CuCl2(001) surface, reaction Cu* + Cl* + HNMe2(g) → Cu(NMe2)* + HCl(g) at a top Cu atom (originally bonded to 4 Cl), simulation cell with a 1.67 nm² cross-section parallel to the surface by RPBE//r2SCAN+rVV10 (remark: not checked against measurements; a lower magnetic state may exist; its electronic state is in doubt) → reaction energy of the ligand uptake step 1.31 eV
fluorine-passivated α-Al2O3(0001) with 15.3 fluorine atoms per nm², reaction Al(OiPr)* + F* + iPrOH(g) → Al(OiPr)2* + HF(g) at a top Al atom (originally bonded to 3 O and 3 F), simulation cell with a 1.37 nm² cross-section parallel to the surface by RPBE//r2SCAN+rVV10 (remark: not checked against measurements; a state may be metastable) → reaction energy of the ligand uptake step 1.82 eV
amorphous ZrF4 (a-ZrF4), reaction ZrH3* + F* + SiH4(g) → ZrH4* + SiH3F(g) at a top Zr atom (originally bonded to 6 F), simulation cell with a 1.39 nm² cross-section parallel to the surface by ωB97M-V//r2SCAN+rVV10 (remark: not checked against measurements; one site of one small amorphous model) → reaction energy of the ligand uptake step 0.95 eV
LaCl3(10-10), reaction La(NH2)* + Cl* + NH3(g) → La(NH2)2* + HCl(g) at a top La atom (originally bonded to 8 Cl), 1.96 nm² cell by HSE06-D3(BJ)//r2SCAN+rVV10 (remark: not checked against measurements) → reaction energy of the ligand uptake step 1.36 eV
fluorinated m-HfO2(-111) with 18.3 F/nm², reaction HfCl* + F* + HCl(g) → HfCl2* + HF(g) at a top Hf atom (originally bonded to 6 F; already out on the surface, 6.3 Å from its lattice site), for a reconstructed variant of the surface, lateral cell area 1.31 nm² by rev-vdW-DF2//r2SCAN+rVV10 (remark: not checked against measurements; the surface has many rebuilt forms, and lower ones may exist; the surface is metastable, as it has a lower form) → reaction energy of the ligand uptake step 0.26 eV
YF3(010) with a single extra YF3 formula unit, reaction Y* + F* + CH4(g) → Y(CH3)* + HF(g) at the added Y atom (originally bonded to 6 F), simulation cell with a 1.66 nm² cross-section parallel to the surface by RPBE//r2SCAN+rVV10 (remark: not checked against measurements) → reaction energy of the ligand uptake step 2.70 eV
α-AlF3(01-12) + 1 AlF3, reaction Al* + DME(g) → Al(DME)* (DME = 1,2-dimethoxyethane) at the added Al atom (originally bonded to 5 F), simulation cell with a 1.92 nm² cross-section parallel to the surface by RPBE//r2SCAN+rVV10 (remark: not checked against measurements; a state may be metastable) → reaction energy of the ligand uptake step -0.85 eV
amorphous GaF3 (a-GaF3), reaction Ga(HCOO)* + F* + HCOOH(g) → Ga(HCOO)2* + HF(g) at a top Ga atom (originally bonded to 5 F), simulation cell with a 1.39 nm² cross-section parallel to the surface by RPBE//r2SCAN+rVV10 (remark: not checked against measurements; one site of one small amorphous model) → reaction energy of the ligand uptake step 0.00 eV
HfF4(100) with a single extra HfF4 formula unit, reaction HfI2* + F* + SiI4(g) → HfI3* + SiFI3(g) at the added Hf atom (originally bonded to 6 F), simulation cell with a 1.52 nm² cross-section parallel to the surface by ωB97M-V//r2SCAN+rVV10 (remark: not checked against measurements) → reaction energy of the ligand uptake step -0.12 eV
GaN(0001) with 0.75 ML Cl (relative to top-layer Ga), reaction GaH* + Cl* + H2(g) → GaH2* + HCl(g) at a top Ga atom (originally bonded to 3 N and 2 Cl), simulation cell with a 1.05 nm² cross-section parallel to the surface by r2SCAN+rVV10 (remark: not checked against measurements; a state may be metastable; the polar slab has an unscreened field) → reaction energy of the ligand uptake step 4.04 eV
unmodified β-Ga2O3(010) surface, reaction Ga* + Hhfac(g) → Ga(hfac)* + H* (on O) at a top Ga atom (originally bonded to 3 O), simulation cell with a 1.37 nm² cross-section parallel to the surface by RPBE//r2SCAN+rVV10 (remark: not checked against measurements; a state may be metastable; the surface is metastable, as it has a lower form) → reaction energy of the ligand uptake step -1.81 eV
amorphous HfOF2 (a-HfOF2), reaction Hf(HCOO)2* + F* + HCOOH(g) → Hf(HCOO)3* + HF(g) at a top Hf atom (originally bonded to 6 F), simulation cell with a 1.39 nm² cross-section parallel to the surface by r2SCAN+rVV10 (remark: not checked against measurements; a state may be metastable; one site of one small amorphous model) → reaction energy of the ligand uptake step -0.03 eV